First-principles data

silicon (100) surface (2×1) whose dimers each carry one hydrogen atom and one OH group, with all the groups on the same side of the row, surface Si atom (bonded to 3 Si, and to Cl of the adsorbate; 1.6 Å below the adsorbate-free surface's top heavy atom) beside reacted SiHCl3 (split into Cl2H2OSi (with OH from the slab, with no bond to the surface) and Cl (on Si)), surface coverage 0.85 nm⁻² by r²SCAN ΔSCF on r²SCAN+rVV10 geometries (remark: its lab check passed, but had no case like this; other products may be lower) => core-level Si 2p3/2 binding energy (from the vacuum level of the adsorbate-free surface, calibrated to one measured line) 104.61 eV, core-level Si 2p3/2 binding-energy shift (relative to the substrate's own line) 1.04 eV, initial-state part of the Si 2p3/2 shift (relative to the substrate's own line) 0.81 eV, final-state (screening) part of the Si 2p3/2 shift (relative to the substrate's own line) 0.23 eV
pristine CoSi₂(111) terminated by a complete Si–Co–Si triple layer, surface Si atom (bonded to 3 Co and 3 Si, and to 2 C of the adsorbate; 0.2 Å below the adsorbate-free surface's top heavy atom; one of 3 alike) beside intact adsorbed benzene, surface coverage 0.91 nm⁻² by r²SCAN ΔSCF on r²SCAN+rVV10 geometries (remark: its lab check passed, but had no case like this) => core-level Si 2p3/2 binding energy (from the Fermi level, calibrated to one measured line) 99.55 eV, core-level Si 2p3/2 binding-energy shift (relative to the substrate's own line) 0.16 eV, initial-state part of the Si 2p3/2 shift (relative to the substrate's own line) 0.15 eV, final-state (screening) part of the Si 2p3/2 shift (relative to the substrate's own line) 0.01 eV
hydroxylated α-Al₂O₃(0001) surface with 15.3 bridging OH groups per nm², Si atom (in ClH2Si; bonded to 2 H and Cl, and to O of the surface) of the adsorbed product of the step O-H* + SiH2Cl2 → O-SiH2Cl* + HCl, surface coverage 0.73 nm⁻² by r²SCAN ΔSCF on r²SCAN+rVV10 geometries (remark: its lab check passed, but had no case like this; the product may have lower forms) => core-level Si 2p3/2 binding energy (from the vacuum level of the adsorbate-free surface, calibrated to one measured line) 106.39 eV
dried non-crystalline SiO₂ with strained, surface-exposed Si and free OH at an areal density of 1.4 nm⁻², Si atom (bonded to H and 3 C) of intact adsorbed SiHMe3, surface coverage 0.69 nm⁻² by PBEsol ΔSCF on r²SCAN+rVV10 geometries (remark: its lab check passed, but had no case like this; one small patch, and a learned potential made the glass; the surface is metastable, as it has a lower form; at best metastable, as a reacted form is lower) => core-level Si 2p3/2 binding energy (from the vacuum level of the adsorbate-free surface, calibrated to one measured line) 107.00 eV, core-level Si 2p3/2 binding-energy shift (relative to the substrate's own line) -1.57 eV
clean NiSi(010) (Pnma setting, b the shortest axis), surface Si atom (bonded to 4 Ni and Si, and to Cl and Zr of the adsorbate; level with the adsorbate-free surface's top heavy atom) beside intact adsorbed ZrCl4, surface coverage 0.89 nm⁻² by r²SCAN ΔSCF on r²SCAN+rVV10 geometries (remark: its lab check passed, but had no case like this; the thin slab distorts; the surface is metastable, as it has a lower form; a bond of the surface opens) => core-level Si 2p3/2 binding energy (from the Fermi level, calibrated to one measured line) 99.93 eV, core-level Si 2p3/2 binding-energy shift (relative to the substrate's own line) 0.36 eV, initial-state part of the Si 2p3/2 shift (relative to the substrate's own line) 0.23 eV, final-state (screening) part of the Si 2p3/2 shift (relative to the substrate's own line) 0.13 eV
(2×2)-O_hcp/Ru(0001) at θ_O = 0.25, Si atom (bonded to N and 3 C; one of 2 alike) of intact adsorbed SiMe3(NHSiMe3), surface coverage 0.99 nm⁻² by RPBE ΔSCF on r²SCAN+rVV10 geometries (remark: its lab check passed, but had no case like this; the hole is probably overscreened in this small cell) => core-level Si 2p3/2 binding energy (from the Fermi level, calibrated to one measured line) 100.52 eV
pristine C54 TiSi₂(001), surface Si atom (bonded to 3 Si and 4 Ti, and to O of the adsorbate; level with the adsorbate-free surface's top heavy atom) beside intact adsorbed HCOOH, surface coverage 0.64 nm⁻² by PBEsol ΔSCF on r²SCAN+rVV10 geometries (remark: its lab check passed, but had no case like this; the thin slab distorts; the surface is metastable, as it has a lower form) => core-level Si 2p3/2 binding energy (from the Fermi level, calibrated to one measured line) 99.92 eV, core-level Si 2p3/2 binding-energy shift (relative to the substrate's own line) 0.76 eV
bare monoclinic HfO2(-111), Si atom (bonded to 2 N and 2 C) of intact adsorbed SiMe2(NMe2)2, coverage 0.76 per nm² by HSE06 ΔSCF on r²SCAN+rVV10 geometries (remark: its lab check passed, but had no case like this; at best metastable, as a reacted form is lower) => core-level Si 2p3/2 binding energy (from the vacuum level of the adsorbate-free surface, calibrated to one measured line) 106.82 eV
clean Cu(111), Si atom (bonded to 2 N and 2 C) of intact adsorbed SiMe2(NMe2)2, surface coverage 1.14 nm⁻² by r²SCAN ΔSCF on r²SCAN+rVV10 geometries (remark: its lab check passed, but had no case like this; the hole is probably overscreened in this small cell) => core-level Si 2p3/2 binding energy (from the Fermi level, calibrated to one measured line) 101.83 eV
clean Ir(111), Si atom (bonded to 2 N and 2 C) of intact adsorbed SiMe2(NMe2)2, surface coverage 0.98 nm⁻² by r²SCAN ΔSCF on r²SCAN+rVV10 geometries (remark: its lab check passed, but had no case like this; the hole is probably overscreened in this small cell) => core-level Si 2p3/2 binding energy (from the Fermi level, calibrated to one measured line) 101.79 eV
β-Si₃N₄(0001) termination carrying 6.0 NH₂ + 6.0 NH per nm², Si atom (bonded to 2 H and 2 I, and to N of the surface) of intact adsorbed SiH2I2, surface coverage 0.67 nm⁻² by r²SCAN ΔSCF on r²SCAN+rVV10 geometries (remark: its lab check passed, but had no case like this) => core-level Si 2p3/2 binding energy (from the vacuum level of the adsorbate-free surface, calibrated to one measured line) 105.23 eV, core-level Si 2p3/2 binding-energy shift (relative to the substrate's own line) 0.56 eV, initial-state part of the Si 2p3/2 shift (relative to the substrate's own line) 0.70 eV, final-state (screening) part of the Si 2p3/2 shift (relative to the substrate's own line) -0.14 eV
Si0.5Ge0.5(100)-(2×1), with one H on each dimer atom, surface Si atom (bonded to 2 Si and Ge, and to O of the adsorbate; 1.3 Å below the adsorbate-free surface's top heavy atom) beside reacted N2O (split into N2 (with no bond to the surface) and O (on Si)), coverage 0.82 per nm² by PBEsol ΔSCF on r²SCAN+rVV10 geometries (remark: one random arrangement of the alloy; other products may be lower) => core-level Si 2p3/2 binding energy (from the vacuum level of the adsorbate-free surface, calibrated to one measured line) 104.83 eV, core-level Si 2p3/2 binding-energy shift (relative to the substrate's own line) 0.75 eV
bare TiN(100) surface, Si atom (in ClH2Si; bonded to 2 H and Cl, and to Ti of the surface) of reacted SiH2Cl2 (split into ClH2Si (on Ti) and Cl (on Ti)), surface coverage 0.86 nm⁻² by PBEsol ΔSCF on r²SCAN+rVV10 geometries (remark: its lab check passed, but had no case like this; other products may be lower) => core-level Si 2p3/2 binding energy (from the Fermi level, calibrated to one measured line) 100.16 eV
bare Co(0001), Si atom (in H4Si2; bonded to 2 H and Si, and to 3 Co of the surface; one of 2 alike) of reacted Si2H6 (split into H4Si2 (on Co) and 2 × H (on Co)), coverage 1.19 per nm² by PBEsol ΔSCF on r²SCAN+rVV10 geometries (remark: its lab check passed, but had no case like this; other products may be lower) => core-level Si 2p3/2 binding energy (from the Fermi level, calibrated to one measured line) 99.50 eV
bare RuAl(110) surface, Si atom (in H4NSi3; bonded to H and N, and to 2 Ru and 2 Al of the surface) of reacted trisilylamine (split into H4NSi3 (on Al and Ru) and 5 × H (on Ru)), surface coverage 1.00 nm⁻² by PBEsol ΔSCF on r²SCAN+rVV10 geometries (remark: its lab check passed, but had no case like this; other products may be lower) => core-level Si 2p3/2 binding energy (from the Fermi level, calibrated to one measured line) 99.57 eV
clean W(110), Si atom (bonded to 3 C and Cl) of intact adsorbed SiMe3Cl, surface coverage 0.88 nm⁻² by PBEsol ΔSCF on r²SCAN+rVV10 geometries (remark: its lab check passed, but had no case like this; at best metastable, as a reacted form is lower; a charge-transfer final state, so the main line may lie higher) => core-level Si 2p3/2 binding energy (from the Fermi level, calibrated to one measured line) 101.29 eV
bare NiAl(110) surface, Si atom (bonded to 2 N and 2 C) of intact adsorbed SiMe2(NMe2)2, surface coverage 1.08 nm⁻² by r²SCAN ΔSCF on r²SCAN+rVV10 geometries (remark: its lab check passed, but had no case like this; the hole is probably overscreened in this small cell) => core-level Si 2p3/2 binding energy (from the Fermi level, calibrated to one measured line) 102.25 eV
Mo(110) slab with a p(2×1) array of O adatoms in threefold-coordinated hollows (½ monolayer), Si atom (in C3H9Si; bonded to 3 C, and to O of the surface) of reacted SiMe3(OMe) (split into C3H9Si (on O) and CH3O (on Mo)), surface coverage 0.89 nm⁻² by r²SCAN ΔSCF on r²SCAN+rVV10 geometries (remark: its lab check passed, but had no case like this; other products may be lower) => core-level Si 2p3/2 binding energy (from the Fermi level, calibrated to one measured line) 101.10 eV
InGaZnO₄ (amorphous, 6.9 surface OH per nm²), Si atom (in SiH2; bonded to 2 H, and to 2 O of the surface) of the adsorbed product of the step O-H* + O-SiH3* → (O)2SiH2* + H2 (earlier: SiH3(NiPr2) binds at O-H and loses NiPr2 as HNiPr2), surface coverage 0.86 nm⁻² by HSE06 ΔSCF on r²SCAN+rVV10 geometries (remark: its lab check passed, but had no case like this; one small patch, and a learned potential made the glass; the surface is metastable, as it has a lower form; the product may have lower forms) => core-level Si 2p3/2 binding energy (from the vacuum level of the adsorbate-free surface, calibrated to one measured line) 106.11 eV